Computed values

the gas-phase ion-pair formation e⁻ + LaOCl → LaCl⁺ + O⁻ + e⁻ by ωB97M-V//ωB97X-D3(BJ) (remark: not checked against measurements) → minimum energy thermochemically required for the reaction at 0 K 11.76 eV
e + HfFCl2 → F + HfCl2+ + 2e (dissociative ionization, gas phase) by r²SCAN-D4//ωB97X-D3(BJ) (remark: not checked against measurements) → minimum energy thermochemically required for the reaction at 0 K 14.36 eV
e + (COF)2 → F + OCFCO+ + 2e (dissociative ionization, gas phase), parent molecule: oxalyl fluoride by CCSD(T)//ωB97X-D3(BJ) → minimum energy thermochemically required for the reaction at 0 K 13.63 eV
the gas-phase ion-pair formation e⁻ + Si(tBu)F3 → Si(tBu)F2⁺ + F⁻ + e⁻ by B2GP-PLYP-D3(BJ)//ωB97X-D3(BJ) (remark: not checked against measurements) → minimum energy thermochemically required for the reaction at 0 K 10.86 eV
Cl atom elimination from SiCl(OH) upon gas-phase electron capture to leave the Si(OH)⁻ anion by ωB97M-V//ωB97X-D3(BJ) (remark: not checked against measurements) → minimum energy thermochemically required for the reaction at 0 K 4.43 eV
gas-phase ion-pair formation e⁻ + TiMe → Ti⁺ + CH3⁻ + e⁻ by PBE0-D3(BJ)//ωB97X-D3(BJ) (remark: not checked against measurements) → minimum energy thermochemically required for the reaction at 0 K 8.97 eV
gas-phase dipolar dissociation e⁻ + SnH2(NH3) → SnH2⁻ + NH3⁺ + e⁻ by PBE0-D3(BJ)//ωB97X-D3(BJ) (remark: not checked against measurements) → minimum energy thermochemically required for the reaction at 0 K 9.63 eV
gas-phase dissociative ionization e⁻ + InCl(OEt) → In(OEt)⁺ + Cl + 2 e⁻ by r²SCAN-D4//ωB97X-D3(BJ) (remark: not checked against measurements) → minimum energy thermochemically required for the reaction at 0 K 10.40 eV
the gas-phase dissociative electron attachment e⁻ + TeCl(NMe2) → Te(NMe2)⁻ + Cl by CCSD(T)//ωB97X-D3(BJ) (remark: not checked against measurements) → minimum energy thermochemically required for the reaction at 0 K 1.07 eV
gas-phase dissociative ionization e⁻ + FeCpH → FeH⁺ + Cp + 2 e⁻ by ωB97M-V//ωB97X-D3(BJ) (remark: not checked against measurements) → minimum energy thermochemically required for the reaction at 0 K 11.17 eV
gas-phase dissociative ionization e⁻ + CuCp(NMe3) → Cu(NMe3)⁺ + Cp + 2 e⁻ by ωB97M-V//ωB97X-D3(BJ) (remark: not checked against measurements) → minimum energy thermochemically required for the reaction at 0 K 8.78 eV
SH⁻ formation from gaseous SiF3(SH) by electron-induced ion-pair dissociation, leaving SiF3⁺ by B2GP-PLYP-D3(BJ)//ωB97X-D3(BJ) (remark: not checked against measurements) → minimum energy thermochemically required for the reaction at 0 K 10.98 eV